hexagonal Tl21Cd9K14 (#189) was studied in r2SCAN meta-GGA, where its formation enthalpy equals -0.18 eV atom⁻¹.
Within r2SCAN meta-GGA, KAlTiO4 (P63) is found to have a formation enthalpy of -3.05 eV atom⁻¹.
SnTi2C MAX phase was studied in DFT (PBEsol), where its formation enthalpy equals -0.81 eV atom⁻¹.
monoclinic PdLi2I6 (#12) was studied in r2SCAN+rVV10, where its formation enthalpy equals -0.61 eV atom⁻¹.
monoclinic Ta2O5 (#12) was studied in r2SCAN meta-GGA, where its formation enthalpy equals -3.08 eV atom⁻¹. Experiment gives Ta2O5 (β, orthorhombic) a formation enthalpy of -2047.3 kJ/mol, or -3.0313 eV/atom.
rhombohedral Li2GeTeO6 (#146) was studied in r2SCAN meta-GGA, where its formation enthalpy equals -1.74 eV atom⁻¹.
monoclinic GaCsH3 (#12) was studied in r2SCAN+rVV10, where its formation enthalpy equals -0.29 eV atom⁻¹.
tetragonal Ni2Mg2LiSb2 (#122) was studied in r2SCAN meta-GGA, where its formation enthalpy equals -0.45 eV atom⁻¹.
Within r2SCAN meta-GGA, tetragonal AlNaSiS4 (#82) is found to have a formation enthalpy of -1.14 eV atom⁻¹.
Within r2SCAN meta-GGA, orthorhombic Cu3YSr2O7 (#47) is found to have a formation enthalpy of -2.08 eV atom⁻¹.
rhombohedral Be2Ti3C2N2 (#166) was studied in r2SCAN meta-GGA, where its formation enthalpy equals -1.18 eV atom⁻¹.
Within r2SCAN meta-GGA, Li2Mg2TeO6 (C2/m) is found to have a formation enthalpy of -2.16 eV atom⁻¹.
Within r2SCAN meta-GGA, monoclinic BiAcO2Se (#8) (treated as non-magnetic) is found to have a formation enthalpy of -2.20 eV atom⁻¹.
Within r2SCAN meta-GGA, Li2VO3 (C2/m) is found to have a formation enthalpy of -2.52 eV atom⁻¹.
Within r2SCAN meta-GGA, trigonal Y2H2Se (#164) is found to have a formation enthalpy of -1.33 eV atom⁻¹.
hexagonal BeCuLi4Si2 (#187) was studied in r2SCAN meta-GGA, where its formation enthalpy equals -0.23 eV atom⁻¹.
Within r2SCAN+D4, cubic Sc3AsO6 (#199) is found to have a formation enthalpy of -3.16 eV atom⁻¹.
Within r2SCAN+rVV10, tetragonal Al2BeS4 (#82) is found to have a formation enthalpy of -1.25 eV atom⁻¹.
Within DFT (PBEsol), YRh3B2 (P6/mmm) is found to have a formation enthalpy of -0.75 eV atom⁻¹.
Within r2SCAN meta-GGA, Gd(OH)3 (P63/m) is found to have a formation enthalpy of -2.06 eV atom⁻¹.
Within r2SCAN+U, CuCoMn2O6 (R3) is found to have a formation enthalpy of -1.54 eV atom⁻¹.
Within r2SCAN meta-GGA, trigonal SnAlAgLi6 (#156) (treated as non-magnetic) is found to have a formation enthalpy of -0.30 eV atom⁻¹.
Within r2SCAN meta-GGA, rhombohedral ZrMgLi3N3 (#160) is found to have a formation enthalpy of -1.08 eV atom⁻¹.
Within r2SCAN meta-GGA, trigonal PtK3C2 (#162) is found to have a formation enthalpy of -0.12 eV atom⁻¹.